First-principles data

transformation of B(NH₂)₂(NHB(OH)₂) into B(NH₂)₃ and BF(OH)₂ by reaction with HF under aqueous conditions, undissociated solutes at 1 mol L⁻¹ in pure water, no explicit solvent molecules
functional: PBE0-D3(BJ)/SMD//B3LYP-D4
remark: ωB97M-V favors borates' fluorination far too much, to judge by measurements; the continuum hydrates HF too weakly
Gibbs free energy of reaction at 25 °C: -48.5 kJ mol⁻¹

aqueous reaction H2O2 + H14Si9 (SMILES [SiH2]1[SiH]2[SiH2][SiH]3[SiH2][SiH]1[SiH2][SiH]3[SiH2]2) → H2O + H14OSi9 (SMILES O1[SiH]2[SiH2][SiH]3[SiH2][SiH]1[SiH2][SiH]([SiH2]2)[SiH2]3), undissociated solutes at 1 mol L⁻¹ in pure water, no explicit solvent molecules
functional: PBE0-D3(BJ)/SMD//B3LYP-D4
remark: checked against only a few measurements
Gibbs free energy of reaction at 25 °C: -445.7 kJ mol⁻¹

transformation of SiF₃(OAs(OH)₂) into As(OH)₃ and SiF₃(OH) by reaction with H₂O under aqueous conditions, undissociated solutes at 1 mol L⁻¹ in pure water, no explicit solvent molecules
functional: r2SCAN-D4/SMD//B3LYP-D4
remark: checked against only a few measurements
Gibbs free energy of reaction at 25 °C: -6.4 kJ mol⁻¹

aq. reaction producing CH₃COOH + SiH₂(GeH₃)(OGeH₃) from CH₃C(O)OOH + SiH₂(GeH₃)₂, undissociated solutes at 1 mol L⁻¹ in pure water, no explicit solvent molecules
functional: r2SCAN-D4/SMD//B3LYP-D4
remark: checked against only a few measurements
Gibbs free energy of reaction at 25 °C: -401.4 kJ mol⁻¹

aqueous process yielding Si(OH)₂(GeH₃)(OP(O)(OH)₂) + GeH₄ from H₃PO₄ + Si(OH)₂(GeH₃)₂, undissociated solutes at 1 mol L⁻¹ in pure water, no explicit solvent molecules
functional: r2SCAN-D4/SMD//B3LYP-D4
remark: checked against only a few measurements
Gibbs free energy of reaction at 25 °C: -101.9 kJ mol⁻¹

aqueous reaction HF + H16OSi10 (SMILES O[SiH]1[SiH]2[SiH2][SiH]3[SiH2][SiH]([SiH2]2)[SiH2][SiH]1[SiH2]3) → H15FOSi10 (SMILES O[Si]1(F)[SiH]2[SiH2][SiH]3[SiH2][SiH]([SiH2]2)[SiH2][SiH]1[SiH2]3) + H2, undissociated solutes at 1 mol L⁻¹ in pure water, no explicit solvent molecules
functional: DLPNO-CCSD(T)/CBS//B3LYP-D4 plus ωB97M-V/SMD solvation
remark: checked against only a few measurements; the continuum hydrates HF too weakly
Gibbs free energy of reaction at 25 °C: -103.1 kJ mol⁻¹

aq. reaction producing SiH₃(NH₂) + Si(OH)(NH₂)₃ from Si(NH₂)₃(NHSiH₃) + H₂O, undissociated solutes at 1 mol L⁻¹ in pure water, no explicit solvent molecules
functional: PBE0-D3(BJ)/SMD//B3LYP-D4
remark: checked against only a few measurements
Gibbs free energy of reaction at 25 °C: -36.6 kJ mol⁻¹

aq. reaction producing CH₃COOH + SiH₂(OH)(GeH₃) from CH₃C(O)OOH + SiH₃(GeH₃), undissociated solutes at 1 mol L⁻¹ in pure water, no explicit solvent molecules
functional: ωB97M-V/C-PCM//B3LYP-D4
remark: checked against only a few measurements
Gibbs free energy of reaction at 25 °C: -406.1 kJ mol⁻¹

conversion of Sc(OH)₂(OSc(OH)₂(H₂O))(H₂O) into Sc(OH)₂(OOH)(H₂O) and Sc(OH)₃(H₂O) by reaction with H₂O₂ in water, undissociated solutes at 1 mol L⁻¹ in pure water, no explicit solvent molecules
functional: ωB97M-V/SMD//B3LYP-D4
remark: checked against only a few measurements
Gibbs free energy of reaction at 25 °C: 21.9 kJ mol⁻¹
change in electronic energy on reaction: 30.1 kJ mol⁻¹

the aqueous reaction HCl + GaCl2(SbH2)(H2O) → GaCl3(H2O) + SbH3, undissociated molecules at 1 mol/L in pure water, no explicit solvent
functional: ωB97M-V/C-PCM//B3LYP-D4
remark: checked against only a few measurements
Gibbs free energy of reaction at 25 °C: -46.1 kJ mol⁻¹

the aqueous reaction Si(NH2)(NHSiH3)3 + H2SO4 → NH3 + Si(NHSiH3)3(OS(O)2(OH)), undissociated molecules at 1 mol/L in pure water, no explicit solvent
functional: DLPNO-CCSD(T)/CBS//B3LYP-D4 plus ωB97M-V/SMD solvation
remark: checked against only a few measurements
Gibbs free energy of reaction at 25 °C: -78.2 kJ mol⁻¹

the aqueous reaction HF + Si(OH)3(OGe(OH)3) → Si(OH)4 + GeF(OH)3, undissociated molecules at 1 mol/L in pure water, no explicit solvent
functional: DLPNO-CCSD(T)/CBS//B3LYP-D4 plus ωB97M-V/SMD solvation
remark: checked against only a few measurements; the continuum hydrates HF too weakly
Gibbs free energy of reaction at 25 °C: -22.8 kJ mol⁻¹

transformation of Hf(OH)₃(NHHf(OH)₃) into Hf(OH)₃(NH₂) and HfCl(OH)₃ by reaction with HCl under aqueous conditions, undissociated solutes at 1 mol L⁻¹ in pure water, no explicit solvent molecules
functional: r2SCAN-D4/SMD//B3LYP-D4
remark: checked against only a few measurements
Gibbs free energy of reaction at 25 °C: -103.7 kJ mol⁻¹

conversion of Ga(OH)₂(NHGa(OH)₂(H₂O))(H₂O) into Ga(OH)₂(NH₂)(H₂O) and Ga(OH)₃(H₂O) by reaction with H₂O in water, undissociated solutes at 1 mol L⁻¹ in pure water, no explicit solvent molecules
functional: r2SCAN-D4/SMD//B3LYP-D4
remark: checked against only a few measurements
Gibbs free energy of reaction at 25 °C: -8.3 kJ mol⁻¹

aq. reaction producing SiH₃(OH) + SiF₂(OH)₂ from HF + SiF(OH)₂(OSiH₃), undissociated solutes at 1 mol L⁻¹ in pure water, no explicit solvent molecules
functional: DLPNO-CCSD(T)/CBS//B3LYP-D4 plus ωB97M-V/SMD solvation
remark: checked against only a few measurements; the continuum hydrates HF too weakly
Gibbs free energy of reaction at 25 °C: -24.2 kJ mol⁻¹

aq. reaction producing CH₃COOH + GeH₂(OH)(SiH₃) from CH₃C(O)OOH + SiH₃(GeH₃), undissociated solutes at 1 mol L⁻¹ in pure water, no explicit solvent molecules
functional: ωB97M-V/C-PCM//B3LYP-D4
remark: checked against only a few measurements
Gibbs free energy of reaction at 25 °C: -346.0 kJ mol⁻¹

reaction H₃PO₄ + Si(OH)₃(OP(O)(OH)₂) → P(O)(OH)₂(OP(O)(OH)₂) + Si(OH)₄ in water, undissociated solutes at 1 mol L⁻¹ in pure water, no explicit solvent molecules
functional: ωB97M-V/C-PCM//B3LYP-D4
remark: checked against only a few measurements
Gibbs free energy of reaction at 25 °C: 19.7 kJ mol⁻¹

aqueous reaction HF + H16Si10 (SMILES [SiH2]1[SiH]2[SiH2][SiH]3[SiH2][SiH]1[SiH2][SiH]([SiH2]2)[SiH2]3) → H15FSi10 (SMILES F[SiH]1[SiH]2[SiH2][SiH]3[SiH2][SiH]([SiH2]2)[SiH2][SiH]1[SiH2]3) + H2, undissociated solutes at 1 mol L⁻¹ in pure water, no explicit solvent molecules
functional: DLPNO-CCSD(T)/CBS//B3LYP-D4 plus ωB97M-V/SMD solvation
remark: checked against only a few measurements; the continuum hydrates HF too weakly
Gibbs free energy of reaction at 25 °C: -71.6 kJ mol⁻¹

the aqueous reaction H2O2 + H15FOSi10 (SMILES O[Si]1(F)[SiH]2[SiH2][SiH]3[SiH2][SiH]([SiH2]2)[SiH2][SiH]1[SiH2]3) → H2O + H15FO2Si10 (SMILES O[Si]1(F)O[SiH]2[SiH2][SiH]3[SiH2][SiH]([SiH2]2)[SiH2][SiH]1[SiH2]3), undissociated molecules at 1 mol/L in pure water, no explicit solvent
functional: PBE0-D3(BJ)/SMD//B3LYP-D4
remark: checked against only a few measurements
Gibbs free energy of reaction at 25 °C: -491.8 kJ mol⁻¹

aq. reaction producing SiHF₃ + GeH₄ from HF + SiHF₂(GeH₃), undissociated solutes at 1 mol L⁻¹ in pure water, no explicit solvent molecules
functional: DLPNO-CCSD(T)/CBS//B3LYP-D4 plus ωB97M-V/SMD solvation
remark: checked against only a few measurements; the continuum hydrates HF too weakly
Gibbs free energy of reaction at 25 °C: -138.3 kJ mol⁻¹

aqueous reaction H13FSi9 (SMILES F[Si]12[SiH2][SiH]3[SiH2][SiH]([SiH2][SiH]1[SiH2]3)[SiH2]2) + H2O2 → H13FOSi9 (SMILES F[Si]12O[SiH2][SiH]3[SiH2][SiH]([SiH2][SiH]1[SiH2]3)[SiH2]2) + H2O, undissociated solutes at 1 mol L⁻¹ in pure water, no explicit solvent molecules
functional: ωB97M-V/SMD//B3LYP-D4
remark: checked against only a few measurements
Gibbs free energy of reaction at 25 °C: -507.9 kJ mol⁻¹
change in electronic energy on reaction: -524.8 kJ mol⁻¹

the aqueous reaction NH3 + Zn(OH)(OZn(OH)(H2O)2)(H2O)2 → Zn(OH)(NH2)(H2O)2 + Zn(OH)2(H2O)2, undissociated molecules at 1 mol/L in pure water, no explicit solvent
functional: LC-ωPBE-D3(BJ)/SMD//B3LYP-D4
remark: checked against only a few measurements
Gibbs free energy of reaction at 25 °C: 22.2 kJ mol⁻¹

the aqueous reaction H2O + Ti(OH)3(OTiF3) → TiF3(OH) + Ti(OH)4, undissociated molecules at 1 mol/L in pure water, no explicit solvent
functional: ωB97M-V/SMD//B3LYP-D4
remark: checked against only a few measurements
Gibbs free energy of reaction at 25 °C: 13.9 kJ mol⁻¹
change in electronic energy on reaction: 42.5 kJ mol⁻¹

the aqueous reaction HF + SiH3Cl → HCl + SiH3F, undissociated molecules at 1 mol/L in pure water, no explicit solvent
functional: LC-ωPBE-D3(BJ)/SMD//B3LYP-D4
remark: checked against only a few measurements; the continuum hydrates HF too weakly
Gibbs free energy of reaction at 25 °C: -24.1 kJ mol⁻¹

the aqueous reaction HF + SiF3(OGe(OH)3) → SiF4 + Ge(OH)4, undissociated molecules at 1 mol/L in pure water, no explicit solvent
functional: DLPNO-CCSD(T)/CBS//B3LYP-D4 plus ωB97M-V/SMD solvation
remark: checked against only a few measurements; the continuum hydrates HF too weakly
Gibbs free energy of reaction at 25 °C: -18.0 kJ mol⁻¹

aq. reaction producing AsH₃ + GaBr(OH)₂(H₂O) from HBr + Ga(OH)₂(AsH₂)(H₂O), undissociated solutes at 1 mol L⁻¹ in pure water, no explicit solvent molecules
functional: PBE0-D3(BJ)/SMD//B3LYP-D4
remark: checked against only a few measurements
Gibbs free energy of reaction at 25 °C: -71.7 kJ mol⁻¹

aq. reaction producing Si(OH)₃(NH₂) + SiH₃(OH) from NH₃ + Si(OH)₃(OSiH₃), undissociated solutes at 1 mol L⁻¹ in pure water, no explicit solvent molecules
functional: r2SCAN-D4/SMD//B3LYP-D4
remark: checked against only a few measurements
Gibbs free energy of reaction at 25 °C: 51.2 kJ mol⁻¹

aq. reaction producing CH₃COOH + Ge(OH)₄ from CH₃C(O)OOH + GeH(OH)₃, undissociated solutes at 1 mol L⁻¹ in pure water, no explicit solvent molecules
functional: DLPNO-CCSD(T)/CBS//B3LYP-D4 plus ωB97M-V/SMD solvation
remark: checked against only a few measurements
Gibbs free energy of reaction at 25 °C: -385.0 kJ mol⁻¹

aqueous reaction H3PO4 + [Si(OH)3(OIn(OH)3)]⁻ → [P(O)(OH)2(OIn(OH)3)]⁻ + Si(OH)4, undissociated solutes at 1 mol L⁻¹ in pure water, no explicit solvent molecules
functional: ωB97M-V/C-PCM//B3LYP-D4
remark: checked against only a few measurements
Gibbs free energy of reaction at 25 °C: -42.7 kJ mol⁻¹

the aqueous reaction NH2OH + Si(NH2)(NHSiH3)3 → NH3 + Si(ONH2)(NHSiH3)3, undissociated molecules at 1 mol/L in pure water, no explicit solvent
functional: ωB97M-V/C-PCM//B3LYP-D4
remark: checked against only a few measurements
Gibbs free energy of reaction at 25 °C: -41.5 kJ mol⁻¹

aq. reaction producing Si(OH)(OCH₃)(OSiH₃)₂ + SiH₃(OH) from Si(OCH₃)(OSiH₃)₃ + H₂O, undissociated solutes at 1 mol L⁻¹ in pure water, no explicit solvent molecules
functional: ωB97M-V/SMD//B3LYP-D4
remark: checked against only a few measurements
Gibbs free energy of reaction at 25 °C: 5.5 kJ mol⁻¹
change in electronic energy on reaction: 20.3 kJ mol⁻¹

the aqueous reaction Si(OH)(NH2)2(NHSiH3) + H2O2 → SiH3(NH2) + Si(OH)(NH2)2(OOH), undissociated molecules at 1 mol/L in pure water, no explicit solvent
functional: PBE0-D3(BJ)/SMD//B3LYP-D4
remark: checked against only a few measurements
Gibbs free energy of reaction at 25 °C: -17.9 kJ mol⁻¹